Mn at the Σ17 (410)[001] symmetric tilt grain boundary in fcc Cu, 1.26 solute atoms per nm² by GGA-PBEsol (remark: the same calculation in r2SCAN missed its lab check) -> segregation energy from its most stable site in bulk Cu (negative if bound) (most stable site) -0.40 eV